DFT results

ordered PtSe₀.₂₅S₁.₇₅, sheet, +1% biaxial strain in its plane
functional: MACE-MPA-0 (machine-learned potential)
ΔE vs. the undeformed cell: 2.298 meV atom⁻¹
average in-plane stress (tensile positive): 0.996 N/m

trigonal Si₅Ge₇ (P3)
functional: GFN1-xTB (tight binding)
volume per atom: 23.3 Å³/atom

tetragonal SrZrO₂Se (P4/mmm)
functional: SCAN
computed band gap Eg: 2.28 eV

rhombohedral Ta₃V₈W (R3m)
functional: PET-OMat-S (machine-learned potential)
bulk modulus B: 199 GPa